Simulation summary

LiCu2Bi7Sb2 (space group P3m1)
functional: r2SCAN+rVV10
formation energy from the elements: -0.01 eV/atom

MgTiNbN3 (space group P63mc)
functional: r²SCAN
formation energy from the elements: -1.55 eV/atom

Ga7N6 (space group R3m)
functional: r²SCAN
formation energy from the elements: -0.57 eV/atom

PbCdTeSe (space group R3m)
functional: HSE06+D3
formation energy from the elements: -0.50 eV/atom